iron hemiboride [I4/mcm, no. 140] by r²SCAN => magnetic moment 1.48 μB/atom [measured: saturation moment per atom = 1.27 μB (extrapolated to 0 K)]